DFT results

BiTeCl (P6<sub>3</sub>mc), (0001) in-plane biaxial strain of +2% by PBE+D3(BJ) -> volume 32.9 Å^3/atom
HfTiO<sub>4</sub> (P-42<sub>1</sub>m), uniaxial strain ∥ [100]: -1% by GGA-PBE -> volume 11.6 Å^3/atom